In2NbSbO8 in #8 by MACE-MPA-0 (machine-learned potential) → lowest optical phonon at the zone centre (negative if imaginary) -58.48 cm⁻¹
YNbO4 in Cmmm, at 4.5 GPa by MACE-MPA-0 (machine-learned potential) → lowest optical phonon at the zone centre (negative if imaginary) -182.0 cm⁻¹
HfAl in #123 by r2SCAN meta-GGA → lowest optical phonon at the zone centre (negative if imaginary) 236.2 cm⁻¹
ordered Sn0.25Si0.25Ge0.5 in #115, under uniaxial strain of -3% in the [100] direction by GFN1-xTB (tight binding) → lowest optical phonon at the zone centre (negative if imaginary) 45.58 cm⁻¹
InGa7P5As3 in #8 by MACE-MPA-0 (machine-learned potential) → lowest optical phonon at the zone centre (negative if imaginary) 55.72 cm⁻¹
ThCr2Si2-type LaPd2As2 by PET-OMAD-S (machine-learned potential) → lowest optical phonon at the zone centre (negative if imaginary) 31.24 cm⁻¹
PdBr2 (palladium(II) bromide) in #15, sheared by +3.6% between the [001] and [010] axes by PBE+D3(BJ) → lowest optical phonon at the zone centre (negative if imaginary) 30.19 cm⁻¹
Hg2Cd2O3S in #123 by DFT (PBE) → lowest optical phonon at the zone centre (negative if imaginary) -37.14 cm⁻¹
Li3BiTe3 in #161 by PET-MAD-S 1.6+D3(BJ) (machine-learned potential) → lowest optical phonon at the zone centre (negative if imaginary) 24.47 cm⁻¹
MgFeCr4O8 in #44 by SevenNet-0 (machine-learned potential) (remark: doubtful) → lowest optical phonon at the zone centre (negative if imaginary) 124.0 cm⁻¹
TiMoN2 in P-3m1, at 15 GPa by DFT (PBE) → lowest optical phonon at the zone centre (negative if imaginary) 242.3 cm⁻¹
PbSi3CGe3 in #8 by PET-MAD-S 1.6 (machine-learned potential) → lowest optical phonon at the zone centre (negative if imaginary) 84.67 cm⁻¹
HfNiGe in F-43m, -1% biaxial strain in the (001) plane by DFT (PBE) → lowest optical phonon at the zone centre (negative if imaginary) 186.2 cm⁻¹
PtAl2 (platinum dialuminide) in #139, -3% equibiaxial strain in (001), other strain components zero by PET-OMat-S (machine-learned potential) → lowest optical phonon at the zone centre (negative if imaginary) 182.0 cm⁻¹
PbTiO3 (lead titanate) in #194, with the lattice vectors of BaTiO3 by PET-OMat-S (machine-learned potential) → lowest optical phonon at the zone centre (negative if imaginary) -160.9 cm⁻¹
L10 PdPt by DFT (PBEsol) → lowest optical phonon at the zone centre (negative if imaginary) 150.8 cm⁻¹